- MgZn3S2Se2 in P3m1: vdW-DF2 volume 23.9 Å³ per atom
- B2PN in P-4m2, under biaxial strain of -0.8% in the (001) plane: GFN1-xTB (tight binding) volume 8.8 Å³ per atom
- Hg2SeTe in R3m, pressurized to 1.5 GPa: PBEsol (remark: without LO-TO splitting) highest Γ-point phonon frequency 169 cm-1
- GaAl2N3 in P3m1, P3m1 ordering, 17% unlike pairs: PBE+D3(BJ) (remark: doubtful: it includes the strain energy of another functional's geometry) formation energy from the elements -1.18 eV/atom
- Hf2ZrTaSe8 in P2/m: PBE (remark: doubtful) mean density of states in a window of roughly ±0.4 eV centred on EF 0.266 states/eV per atom
- MoReTe4 in P-6m2, pressurized to 3 GPa: r2SCAN+rVV10 mean density of states in a window of roughly ±0.2 eV centred on EF 0.337 states/eV per atom, spin polarisation in the vicinity of the Fermi level 76.75 %
- Nb2VRe in P2/m: revPBE (remark: doubtful: it includes the strain energy of another functional's geometry) formation energy from the elements -0.12 eV/atom
- 1T-TiBr2, constrained to the TiTe2 lattice: PBE+D3(BJ) mean density of states in a window of roughly ±0.2 eV centred on EF 1.120 states/eV per atom, Fermi-surface average of vF 2.448 10⁵ m/s, ħω_p (directional average) 3.200 eV, in-plane Drude plasma frequency 3.897 eV, direction-averaged resistivity scaling figure of merit (ρ0λ) 15.41 10⁻¹⁶ Ω m², ρ0λ within the basal plane 10.45 10⁻¹⁶ Ω m²
- Ba in I4/mmm: r²SCAN mean density of states in a window of roughly ±0.4 eV centred on EF 1.410 states/eV per atom, GH 6.16 GPa, Young's modulus (Voigt–Reuss–Hill average) 14.84 GPa, energy relative to the body-centred cubic (bcc) structure -4.46 meV/atom, Poisson's ratio (Voigt–Reuss–Hill average) 0.206; vs measured: Ba (bcc (A2), Im-3m): shear modulus = 4.8 GPa (298 K); Ba (bcc, Im-3m): Young's modulus = 12.65 GPa, Poisson's ratio = 0.28 (polycrystal, derived from measured elastic moduli)
- α-NaFeO2-type LiNiO2, under biaxial strain of -1.5% in the (0001) plane: PBE unit-cell parameter a 2.853 Å, cell length c 14.34 Å, density ρ 4.814 g/cc, mean distance to the closest neighbouring atom 2.000 Å, distance from oxygen to the closest atom in its first coordination shell 1.963 Å, longest O–X distance (X = first-shell neighbor) 2.112 Å; vs measured: unstrained LiNiO2 (layered, R-3m): density = 4.8 g/cm³ (theoretical (crystallographic) density); unstrained LiNiO2 (α-NaFeO2 type, R-3m): a = 2.878, c = 14.19 Å
- Ba2ScTaO6 in Pmm2: PBE (remark: doubtful: it includes the strain energy of another functional's geometry) formation energy from the elements -3.16 eV/atom
- Mg2Pb3Se5 in I4/mmm, -1.6% uniaxial deformation along [100]: PBE direction-averaged hole mass mh (harmonic mean) 0.206 m₀, energy relative to the unstrained structure 1.350 meV/atom, σ_uniaxial (tensile > 0) -0.993 GPa